{"formula": "3C-SiC", "case": "Vac_Si defect, 3C polytype, charge +1, spin 1/2, about C2v symmetry, nucleus: C with 3 Si at 1.86 to 1.87 Å, 3.44 Å from the atom with the most spin, mean of 2 alike", "xc": "HSE06", "remark": "a lower, rearranged state exists; the state is in doubt; may be spin-contaminated", "¹³C hyperfine A-tensor eigenvalue closest to zero [MHz]": -8.13, "principal ¹³C hyperfine coupling constant of intermediate magnitude [MHz]": -8.37, "¹³C hyperfine tensor eigenvalue with the largest absolute value [MHz]": -100, "core-polarization contribution to the ¹³C isotropic hyperfine coupling constant [MHz]": 33.9}